Compound  Space group  Case  Method  Result
tetragonal PtZnAl$_{4}$  I422, No. 97  +0.8% uniaxial strain along [001]  DFT (LDA)  average transverse strain -0.232 %
tetragonal ZrSnSe$_{4}$  I$\bar{4}$, No. 82  +3% biaxial strain in the (110) plane  DFT (PBEsol)  c-axis length 11.25 Å; calculated density 4.657 g cm⁻³; mean NN distance 2.541 Å; minimum first-shell coordination distance d$_{min}$ of Sn 2.554 Å; distance from Sn to its farthest first-shell neighbor 2.560 Å; lattice strain perpendicular to the (110) planes -2.214 %